Calculated properties

## hexagonal In2Ag3Au3 (P-6m2)
PET-OMat-S (machine-learned potential) results
lowest q = 0 optical phonon frequency ν_opt (minus sign if imaginary): 35.41 1/cm

## orthorhombic Zn4Ca3Sb4 (Immm)
DFT-PBEsol results
mean atomic volume: 23.7 Å3/atom

## orthorhombic AlGaSb2 (Pmc21)
DFT-PBEsol results
mean atomic volume: 28.9 Å3/atom

## ReMoSe4, sheet
DFT-PBEsol results
E_vac − EF: 4.32 eV

## monoclinic SnGeSSe3 (Pm)
PET-MAD-S 1.6+D3(BJ) (machine-learned potential) results
bulk elastic modulus: 39 GPa

## tetragonal sodium lanthanum titanate (P4/mmm)
MACE-MPA-0 (machine-learned potential) results
lowest q = 0 optical phonon frequency ν_opt (minus sign if imaginary): -40.24 1/cm

## orthorhombic GaInSeTe (Ima2)
DFT (r2SCAN) results
theoretical minimum direct band gap: 0.751 eV

## cubic TaFeLaNaO6 (F-43m), at 6 GPa
DFT-PBEsol results
remark: doubtful
mean atomic volume: 11.1 Å3/atom

## trigonal AlGaN2 (P3m1), at 12 GPa
GW (G0W0 from PBE) results
theoretical minimum direct band gap: 4.786 eV

## rhombohedral CoRh (R-3m), -3% biaxial strain in the (0001) plane
DFT-PBE results
D(E) averaged from about 0.2 eV below to about 0.2 eV above EF: 1.449 states/eV per atom
average electron speed at the Fermi level: 3.565 10⁵ m/s
spin polarization P close to the Fermi level: -23.81 %
max. atomic spin moment ms: 1.801 Bohr magnetons
strain energy per atom: 40.05 meV atom⁻¹
avg. in-plane stress (+ = tension): -17.85 GPa

## tetragonal KRbH2 (P4/mmm)
PET-OMAD-S (machine-learned potential) results
mean atomic volume: 24.2 Å3/atom

## monoclinic SbB2N3 (Cm), on the lattice of AlB2N3
DFT-PBE results
mean NN distance: 1.573 Å

## cubic titanium nitride fluoride (F-43m), on the lattice of ZrNF
DFT-PBEsol results
lowest q = 0 optical phonon frequency ν_opt (minus sign if imaginary): -169.0 1/cm
average electronic part of the relative permittivity: 11.70
mean long-wavelength refractive index: 3.421
optical anisotropy Δn (ne − no): 0.000

## fcc ruthenium
DFT (r2SCAN) results
D(E) averaged from about 0.2 eV below to about 0.2 eV above EF: 1.038 states/eV per atom
average electron speed at the Fermi level: 7.076 10⁵ m/s
GH: 201.2 GPa
Young's modulus (Voigt–Reuss–Hill average): 502.8 GPa
elastic stiffness coefficient c11: 510.6 GPa
elastic stiffness coefficient c12: 246.1 GPa
experiment: Ru (P63/mmc): shear modulus = 172 GPa, Young's modulus = 414 GPa (static)

## Mg2PbSnS4 (Cmmm)
PET-OMAD-S (machine-learned potential) results
remark: without LO-TO splitting
maximum zone-center phonon frequency (no LO-TO splitting): 271 1/cm

## hexagonal In3ScC3 (P-6m2)
DFT-PBEsol results
lowest q = 0 optical phonon frequency ν_opt (minus sign if imaginary): 54.56 1/cm

## hexagonal TiCsBr3 (P63/mmc), +2% uniaxial strain along [1-100]
revPBE results
net magnetization: 0.30 Bohr magnetons per atom

## rhombohedral In2Te2S (R-3m)
PBE+D3(BJ) results
D(E) averaged from about 0.2 eV below to about 0.2 eV above EF: 0.367 states/eV per atom

## cubic InCoCuAg (F-43m), at 10 GPa
DFT-PBE results
D(E) averaged from about 0.2 eV below to about 0.2 eV above EF: 0.590 states/eV per atom
average electron speed at the Fermi level: 4.770 10⁵ m/s
spin polarization P close to the Fermi level: -14.98 %
max. atomic spin moment ms: 0.497 Bohr magnetons

## SrNiAu2As (P4/nmm)
DFT-PBE results
max. atomic spin moment ms: 0.000 Bohr magnetons

## rhombohedral Co3Fe4 (R-3m)
EAM (force field) results
mean atomic volume: 11.4 Å3/atom

## lithium formate monohydrate (LiCH3O3)
PBE+D3 results
remark: doubtful: it includes the strain energy of another functional's geometry
E_f: -1.25 eV atom⁻¹

## monoclinic AlInSc2N4 (Cm), at 5 GPa
DFT-PBE results
mean atomic volume: 10.9 Å3/atom

## monoclinic Al6NbTi (C2/m), +2% biaxial strain in the (100) plane
DFT (LDA) results
maximum distance from Ti to its first-shell neighbors: 2.877 Å
(100) out-of-plane strain: -0.791 %

## trigonal Al2WMoN4 (P3m1), -1.5% uniaxial strain along [0001]
DFT-PBEsol results
mean atomic volume: 11.0 Å3/atom

## trigonal ReSSe (P-3m1), -2% biaxial strain in the (0001) plane
PBE+D3(BJ) results
(0001) out-of-plane strain: 2.422 %

## In5GaAs6 (P-4m2), at 1 GPa
DFT (r2SCAN) results
lattice parameter a: 4.242 Å
unit-cell parameter c: 18.04 Å
theoretical density: 5.593 g/cm3
mean NN distance: 2.589 Å
shortest center-to-vertex distance in the In coordination polyhedron: 2.620 Å
maximum distance from In to its first-shell neighbors: 2.626 Å

## cubic titanium nitride (Fm-3m), on the lattice of TiC
MACE-MPA-0 (machine-learned potential) results
vL (polycrystal): 8.732 km s⁻¹
transverse elastic wave velocity in the polycrystal: 5.214 km s⁻¹
Debye temperature derived from elastic moduli: 793.1 K
experiment: unstrained TiN (B1, Fm-3m): Debye temperature = 636 K (calorimetric, computed per mole of metal atoms only, low-temperature specific heat); unstrained TiN (Fm-3m): longitudinal speed of sound = 9.4 km/s (Brillouin scattering), transverse speed of sound = 5.72 km/s (Brillouin scattering)

## Ta4NbC5 (R-3m), -2% uniaxial strain along [0001]
AM05 results
theoretical band gap: 0.00 eV

## monoclinic NbMo2TiO8 (C2/m)
DFT-PBE results
remark: not the ground state
mean atomic volume: 11.4 Å3/atom

## cubic CoGaO3 (Pm-3m)
DFT-PBEsol results
mean atomic volume: 9.7 Å3/atom

## rhombohedral Ag4CaAs2 (R-3m)
DFT-PBE results
D(E) averaged from about 0.2 eV below to about 0.2 eV above EF: 0.109 states/eV per atom